DD-PBE0 gives the F_O defect in melt-quenched amorphous InGaZnO4 (quench rate: 3 K/ps) (at an O site originally bonded to Ga at 1.88 Å, Zn at 2.02 Å, Zn at 2.10 Å, In at 2.29 Å, Fermi level at the conduction band minimum, against ½F2 and ½O2) (remark: a learned potential made the glass; not checked against measurements; one site in one model) a formation energy (charge +1) of -0.50 eV. r2SCAN+rVV10//rev-vdW-DF2 gives Rh(CH2CHCH2)(CH2CHCH)* on Rh(211) (remark: the same calculation in rev-vdW-DF2 missed its lab check; the slab's lower magnetic state isn't used) a formation energy (against Rh(s), CH4(g) and H2(g)) of 4.15 eV. r2SCAN+rVV10//rev-vdW-DF2 gives Ru(cyclo[CCHCHCHCHCH])(chd) adsorbed on Ru(0001) precovered with 3.8 CO per nm² (1.59 nm² cell, chd: 1,3-cyclohexadiene) (remark: the same calculation in rev-vdW-DF2 missed its lab check on clean surfaces) a formation energy (against Ru(s), CH4(g) and H2(g)) of 11.28 eV and a change in adsorption energy from the clean surface (positive if weaker) of -0.14 eV. optB88-vdW//rev-vdW-DF2 gives CHC(CF3)O* on Ir(211) (remark: the same calculation in rev-vdW-DF2 missed its lab check) a formation energy (against CH4(g), H2O(g), HF(g) and H2(g)) of 3.96 eV. HSE06 (relaxed in HSE06) predicts that interstitial F in amorphous In-Ga-Zn-O with an In:Ga:Zn atomic ratio of 2:1:1 (at a site where it rests at charge -1 as a fluoride ion, with F bonded to In at 2.21 Å, In at 2.25 Å, Fermi level at the conduction band minimum, against ½F2) (remark: a learned potential made the glass; not checked against measurements; one site in one model; includes a lasting rearrangement of the glass) has a formation energy (charge -1) of -2.99 eV. rev-vdW-DF2 predicts that CH3CH2CH2CH* on Mo(110) (remark: this method missed its lab check) has a formation energy (against CH4(g) and H2(g)) of 1.72 eV. rev-vdW-DF2 predicts that Pt(CO)2 adsorbed at the (011) face of PtSi with Si termination (axis convention b < a < c) (remark: this method missed its lab check) has a formation energy (against Pt(s), CH4(g), H2O(g) and H2(g)) of 2.99 eV. RPBE//rev-vdW-DF2 gives Ta(HF)(NH)F(ads) on nitrogen-terminated ε-TaN(10-11) (remark: the same calculation in rev-vdW-DF2 missed its lab check) a formation energy (against Ta(s), HF(g), NH3(g) and H2(g)) of -2.69 eV. r2SCAN+rVV10//rev-vdW-DF2 predicts that Ni(iPr-dad) adsorbed on Al/Ni-terminated NiAl(110) (iPr-dad: 1,4-diisopropyl-1,4-diazabutadiene) (remark: the same calculation in rev-vdW-DF2 missed its lab check) has a formation energy (against Ni(s), CH4(g), NH3(g) and H2(g)) of 7.89 eV. r2SCAN gives interstitial O2 in an amorphous In–Ga–Zn oxide with atomic ratio In:Ga:Zn = 2:3:1 (at a site beside a void where it rests at charge 0 as a triplet O2 molecule, with O bonded to no metal, and O bonded to no metal, Fermi level at the conduction band minimum, against O2 gas) (remark: a learned potential made the glass; not checked against measurements, and a related check on crystals missed; without dispersion; one site in one model) a formation energy (charge 0) of 0.70 eV and a formation energy (charge -1) of 0.13 eV. optB88-vdW//rev-vdW-DF2 predicts that C2H5 on the Co/Si-terminated (110) surface of CoSi2 (remark: the same calculation in rev-vdW-DF2 missed its lab check) has a formation energy (against CH4(g) and H2(g)) of 0.70 eV. HISS predicts that interstitial H near the interface of amorphous HfO2 on amorphous InGaZn4O7 (1.6 Å into the amorphous InGaZn4O7 from interface 2, bonded to 1 O at charge +1, bonded to 1 Hf + 2 Zn at charge -1, Fermi level at the VBM of amorphous InGaZn4O7, against H2 molecules) (remark: one site in one model; not checked against measurements) has a formation energy (charge +1) of -3.86 eV. rev-vdW-DF2 predicts that Ti(NH)Br2 on the N/Ti-terminated (100) surface of TiN (remark: this method missed its lab check) has a formation energy (against Ti(s), HBr(g), NH3(g) and H2(g)) of -5.20 eV. HSE06 (relaxed in HSE06) predicts that substitutional F on the O site in amorphous In-Zn-O (In:Zn = 1:3) (at an O site originally bonded to In at 2.08 Å, In at 2.11 Å, Zn at 2.15 Å, In at 2.35 Å, Fermi level at the conduction band minimum, against ½F2 and ½O2) (remark: a learned potential made the glass; not checked against measurements; one site in one model) has a formation energy (charge +1) of -1.38 eV and a formation energy (charge -1) of 2.10 eV. r2SCAN predicts that interstitial O atom in the vicinity of the a-HfO2/a-InGaZnO4 interface (3.9 Å into the amorphous HfO2 from interface 1, bonded to 3 Hf + 1 O at charge +2, bonded to 3 Hf at charge -2, Fermi level at the VBM of amorphous InGaZnO4, against O2 molecules) (remark: one site in one model; not checked against measurements) has a formation energy (charge +1) of -0.66 eV. RPBE//rev-vdW-DF2 predicts that AlHI on the Al/Co-terminated (110) surface of CoAl (remark: the same calculation in rev-vdW-DF2 missed its lab check; some starts fell apart, so it may be short-lived) has a formation energy (against Al(s) and HI(g)) of -2.71 eV. r2SCAN predicts that interstitial Cl in amorphous In-Ga oxide (In:Ga = 1:5) (at a site where it rests at charge -1 as a chloride ion, with Cl bonded to Ga at 2.33 Å, Ga at 2.67 Å, Fermi level at the conduction band minimum, against ½Cl2) (remark: a learned potential made the glass; not checked against measurements; one site in one model) has a formation energy (charge -1) of -1.22 eV.